First-principles data

ZnCd3S4 [No. 8], +3% uniaxial strain along [001] by PBE+D3(BJ) => energy relative to the unstrained cell 3.405 meV/atom, uniaxial stress, positive in tension 1.548 GPa
Fe2PtNi [No. 25], -0.5% biaxial strain in the (010) plane by EAM (force field) => energy relative to the unstrained cell 0.561 meV/atom, mean in-plane stress, positive in tension -1.553 GPa